formula & method & remark & nearest-neighbour distance to P at the preferred adsorption site [Å] & vertical distance above the outermost atom of the clean surface, at the minimum-energy site [Å] & net Bader charge at the lowest-energy adsorption site [e] & adatom local spin magnetic moment, magnitude, by Hirshfeld analysis at the energetically most favourable site [μB] \\
\hline
single Mg atom adsorbed on clean InP(110) & r²SCAN+rVV10 & the adatom is metastable, as it's lower once it enters or rearranges the surface & 2.67 & 0.67 & 1.42 & 0.00 \\